According to r²SCAN+rVV10, Ca<sub>2</sub>Y<sub>4</sub>Sb<sub>3</sub>N<sub>2</sub> (I4/mmm, #139) has an interband ε2 (3 eV) of 8.1 and an interband ε2 (5 eV) of 9.8.

According to r²SCAN + spin-orbit coupling, SrPt4As6 (C2/c) has a r2SCAN gap with the coupling of 0.32 eV.

At the r²SCAN shifted to the HSE06 gap level, BaScHO2 (P3221) shows an onset of direct absorption at 1 per μm of 5.27 eV, a calculated onset above band gap of 0.12 eV, an onset of direct absorption at 10 per μm of 5.29 eV, a direct absorption at 589 nm of 0.00 per μm and an efficiency of an ideal solar cell 0.5 μm thick by direct absorption of 0.0 %.

At the r2SCAN level, Bi<sub>6</sub>NpO<sub>12</sub> (R-3, #148) shows a nearest neighbours (Np–O) of 2.07 Å and a nearest neighbours (Bi–O) of 2.15 Å.

At the r2SCAN level, brownmillerite Ca<sub>2</sub>Al<sub>2</sub>O<sub>5</sub> shows a bulk modulus of 155 GPa.

At the HSE06 level, SrNbF<sub>6</sub> (R-3m, #166) shows a calculated least direct gap of 2.38 eV.

According to r²SCAN+U+rVV10, MnSn<sub>2</sub>F<sub>6</sub> (C2/c, #15) has an other spins edge below the valence band top of 0.38 eV and an other spins edge above the conduction band bottom of 0.19 eV.

At the HSE06 level, CdMn<sub>2</sub>(P<sub>2</sub>O<sub>7</sub>)<sub>2</sub> (P-1, #2) shows a sizes of the largest moments within atomic spheres (Mn) of 3.29 μB.